Crystal & Case & Theory & Remark & Result \\
\hline
unsupported (111) nanosheet comprising 5 cationic layers of m-ZrO₂ (P21/c) & clean surface & r2SCAN+rVV10 & not checked against measurements & effective CN in cation plane 1, numbered from the surface inward and averaged over both faces 5.5; effective CN in cation plane 2, numbered from the surface inward and averaged over both faces 6.7; effective CN in cation plane 3, numbered from the surface inward and averaged over both faces 6.7 \\
a free-standing (111) film of 2 cation layers cut from polar orthorhombic (Pca21) HfO2 & polar axis c, 1×2 cell, with 1 × (O²⁻ added on the positive face and O²⁻ taken off on the negative face) per 90 Å² cell, faces named by its polarization as cut & r2SCAN+rVV10 & not checked against measurements; the film left that phase as it relaxed, and what it became depends on the search & effective co-ordination number of cation layer 1, counting inwards from the face with positive bound polarisation charge 5.2; effective co-ordination number of cation layer 2, counting inwards from the face with positive bound polarisation charge 5.4 \\